First-principles data

When the (001) surface of orthorhombic TiGeSi [Cmcm] (top layer TiGeSi, then TiGeSi) is calculated with r2SCAN, the workfunction is 4.5 eV.
When the (110) surface of orthorhombic CdBeTe2 [Pmc2_1] (top layer CdBeTe, then Te, from the bulk band edges) is calculated with HSE06, the EA is 3.1 eV.
We ran r2SCAN on Pd as a dilute alloying solute in tetragonal LaNiBN [P4/nmm] (remark: it replaces Ni; with a chemical potential of -0.26 eV for the replaced atom) and found that its enthalpy of dissolution of the solute from its elemental form is -0.49 eV.
When a S-on-O antisite (SO) in monoclinic La3ONS2 [C2/m] is calculated with r2SCAN with HSE06 band edges, the unpaired electron number in the q = +1 state is 1 and the unpaired electron number in the q = 0 state is 0.00.
We ran r2SCAN on luzonite-type InGa3N4 and found that its energy above the ground-state hull is 55 meV/atom, its cohesive energy is 4.22 eV/atom and its theoretical density is 6.39 g/cm3.
When the (0001) surface of trigonal BaCaAg2As2 [P-3m1] (top layer half a layer of Ba, then As) is calculated with r2SCAN+rVV10 (remark: The ionisation energy lies outside the usual range, so it may be wrong), the workfunction is 1.7 eV.
We ran r2SCAN on the (001) surface of monoclinic LiSr2Al(CN2)4 [C2/c] (top layer half a layer of N, then C) and found that its position of filled surface states above the valence band edge is 0.19 eV and its mean in-plane tensile surface stress is 0.8 N/m.
We ran r2SCAN+rVV10 with HSE06 band edges on interstitial S in La4Bi2S9 [Pnma] (in the growth that favours it most) (remark: further charges may be stable) and found that its charge-state 0 formation energy (EF at the VB maximum) is 1.50 eV, its charge-state -1 formation energy (EF at the VB maximum) is 3.73 eV and its charge-state -2 formation energy (EF at the VB maximum) is 4.88 eV.